gaseous As(vinyl)2⁻, singlet, anion of: divinylarsenic by ωB97X-D3(BJ) → distance from the arsenic centre to a ligand carbon atom 1.918 angstrom, θ(C–As–C) 96 degrees
SrTiO3 perovskite (2 Nb_Ti + 1 Sr vacancy per 8 f.u.), most favorable arrangement found, cell and ions relaxed, space group P2, referred to pseudo-cubic axes a ≤ b ≤ c by LDA (remark: not checked against measurements) → cell parameter a 3.847 angstrom, lattice constant b 3.856 angstrom, c-axis length 3.909 angstrom, volume per formula unit 58.00 Å³, average bond angle at the anions bridging octahedra 168.8 degrees, maximum deviation from 90° of the angles between lattice vectors 0.2 degrees
amorphous InGaZnO4 of low density (5.53 g/cm³), Zn atom (neighbours O at 1.89, 1.97 and 2.02 Å; H at 1.65 Å; nearest metal Ga at 3.16 Å; 1.65 Å from the defect) at interstitial H (charge -1; as H on metal; nearest metals Zn at 1.7 Å, In at 1.9 Å, Ga at 3.1 Å, Ga at 3.4 Å and Zn at 3.4 Å) by LAK on r²SCAN geometries (remark: such values missed their lab check; a learned potential made the glass; usually not the lowest form at this charge) → nuclear quadrupole coupling constant C_Q of ⁶⁷Zn 14.7 MHz, ηQ 0.71
Sn-segregated Cu(111)/3C-SiC(-1-1-1) coincidence interface, C-terminated, lowest-energy site, one solute atom per 0.72 nm², 13:9 surface unit cell match, twist angle 13.9°, SiC strain -1.4% and -1.4% by r2SCAN (remark: an idealized interface, with no sites tried inside the SiC) → solute-to-nearest-C distance for the Sn solute 2.14 angstrom, solute-to-nearest-Cu distance for the Sn solute 2.59 angstrom, Bader charge of solute Sn 0.61 e, magnetic moment of the Sn solute (Hirshfeld) 0.00 μB, atomic volume of the Sn solute (Voronoi) 12.6 Å³